DFT (PBEsol) run on PtSi (platinum monosilicide), (010) slab, thickness of about 7 Å, with substitution of the outermost Pt by Ti (remark: doubtful) finished: work function Φ = 4.06 eV
DFT (PBE) run on TiFeS2 (P-3m1) finished: average DOS within approximately ±0.4 eV of the Fermi level = 0.776 states/eV per atom, spin polarisation near the Fermi level = -56.36 %, highest spin magnetic moment among all atomic sites = 2.497 μ_B
DFT (PBEsol) run on orthorhombic FeAsCl (Pmn2_1, orthorhombic), (010) surface plane, 5.7 Å thick film (remark: doubtful) finished: work function Φ = 4.78 eV
DFT (PBEsol) run on gamma-trigermanium tetranitride (Fd-3m, cubic), germanium-site scandium (6-fold site), site fraction 1/12 finished: energy of substitution = -1.16 eV
DFT (PBEsol) run on Li2BaSrF6 (P4/mmm) finished: static dielectric constant = 21.5
MACE-MPA-0+D3(BJ) (machine-learned potential) run on monoclinic NaSbTeSe (P2/m, monoclinic) finished: polycrystalline shear wave velocity = 1.917 km s⁻¹, Debye temperature derived from elastic moduli = 209.8 K
DFT (PBE) run on orthorhombic ZrNiGe2 (Pmn2_1, orthorhombic) finished: V/N = 16.5 Å3/atom
PBE+SOC run on rhombohedral ordered SnSe0.5Te0.5 (R-3m, rhombohedral) (remark: doubtful: it includes the strain energy of another functional's geometry) finished: E_f = -0.34 eV atom⁻¹